{"compound": "UAuSb2", "space_group": "P4/nmm", "system": "(001) biaxial strain, ε = +3%", "method": "HSEsol", "calculated E_gap [eV]": 0.00}
{"compound": "La4SnSe3", "space_group": "I4/mmm", "method": "HSE06", "calculated E_gap [eV]": 0.00}
{"compound": "ordered AlP0.5As0.5", "space_group": "P-4m2", "method": "PBE0@PBE", "calculated E_gap [eV]": 2.77}
{"compound": "zinc-blende BeS", "space_group": "F-43m", "system": "-1% biaxial strain in the (001) plane", "method": "PBEsol+D3(BJ)", "calculated E_gap [eV]": 2.74, "experiment": "unstrained BeS (F-43m): band gap = 5.5 eV"}
{"compound": "In5AlAs4Sb2", "space_group": "Pmm2", "system": "+1.8% [010]/[100] shear strain", "method": "M11", "calculated E_gap [eV]": 4.35}
{"compound": "antiperovskite Ba3SnO", "space_group": "Pm-3m", "system": "+1.5% uniaxial strain along [001]", "method": "LDA", "calculated E_gap [eV]": 0.00}
{"compound": "scheelite-type rubidium perrhenate", "method": "r2SCAN", "calculated E_gap [eV]": 4.74}
{"compound": "Cd5ZnSe3Te3", "space_group": "P3m1", "method": "HSE06", "calculated E_gap [eV]": 1.13}
{"compound": "InGaPAs", "space_group": "Pmn2_1", "method": "r2SCAN", "calculated E_gap [eV]": 0.94}
{"compound": "Cd7Se5Te2", "space_group": "R3m", "method": "GW (G0W0 from r²SCAN)", "calculated E_gap [eV]": 0.98}
{"compound": "La3V2N6", "space_group": "I4/mmm", "method": "HSE06", "calculated E_gap [eV]": 0.00}
{"compound": "Cd2Hg2SeTe3", "space_group": "Ima2", "method": "HSE06", "calculated E_gap [eV]": 0.31}
{"compound": "Li2ZnBr2I2", "space_group": "P1", "system": "uniaxial strain ∥ [010]: +2%, transverse dimensions constant", "method": "r²SCANh", "calculated E_gap [eV]": 4.61}
{"compound": "C5H4N2O3S2", "space_group": "P-1", "system": "(001) biaxial strain, ε = -1.2%", "method": "HSE06+D3(BJ)", "calculated E_gap [eV]": 3.05}
{"compound": "Li2CaAsP", "space_group": "I4mm", "method": "r2SCAN", "calculated E_gap [eV]": 0.00}
{"compound": "InGa2AlAs4", "space_group": "Pm", "system": "-1.5% uniaxial deformation along [100]", "method": "PBE0@PBE", "calculated E_gap [eV]": 1.73}